## monoclinic HfO2 (space group P21/c), N on O's site next to interstitial H, on the O site with 3 Hf neighbours at a mean 2.08 Å, net spin 1 μB at charge +3 and 0 μB at charge +2, in a metastable form at charge +3
r2SCAN meta-GGA results
remark: it has rearranged away from the named sites; one charge is never the lowest (negative U); the pair isn't bound at some charges; one charge would lose its carrier to a band
mass-weighted displacement ΔQ between the charge states (+3/+2): 2.38 amu^½ Å
largest displacement of an atom between the charge states (+3/+2): 0.16 Å

## beta-silicon nitride (space group P63/m), arsenic replacing nitrogen (As_N), on N bonded to 3 Si at 1.74 Å on average, magnetization 0 μB per cell at charge 0 and 1 μB per cell at charge -1
HSE06 hybrid DFT results
remark: one charge is never the lowest (negative U)
mass-weighted displacement ΔQ between the charge states (0/-1): 2.66 amu^½ Å
largest displacement of an atom between the charge states (0/-1): 0.27 Å

## diamond cubic silicon (space group Fd-3m), silver substitutional (Ag_Si), spin-polarized, total moment 2 μB at charge state +1 and 1 μB at charge state 0
HISS results
remark: the spin is unsure
mass-weighted displacement ΔQ between the charge states (+1/0): 1.75 amu^½ Å
largest displacement of an atom between the charge states (+1/0): 0.11 Å

## wurtzite gallium nitride (space group P63mc), gallium antisite on the nitrogen site (Ga_N), N↑ − N↓ equivalent to 1 μB at q = +3 and 2 μB at q = +2, higher-lying local minimum at q = +2
HSE06 hybrid DFT results
remark: one charge is never the lowest (negative U)
mass-weighted displacement ΔQ between the charge states (+3/+2): 10.13 amu^½ Å
largest displacement of an atom between the charge states (+3/+2): 1.12 Å

## 4H-silicon carbide (space group P63mc), boron–vacancy complex (B_Si–V_Si), h-site Si next to h-site Si, N↑ − N↓ equivalent to 2 μB with defect charge -1 and 3 μB with defect charge -2, not the ground-state form but a metastable one at charge -1
DD-r2SCAN results
remark: may be a broken-symmetry spin state; the spin is unsure; the pair isn't bound at some charges
mass-weighted displacement ΔQ between the charge states (-1/-2): 0.69 amu^½ Å
largest displacement of an atom between the charge states (-1/-2): 0.08 Å

## α-quartz SiO2 (space group P3221), Hg on Si's site, net spin 0 μB at charge 0 and 1 μB at charge -1, in a metastable form at charge -1
HSE06 hybrid DFT results
mass-weighted displacement ΔQ between the charge states (0/-1): 16.00 amu^½ Å
largest displacement of an atom between the charge states (0/-1): 1.51 Å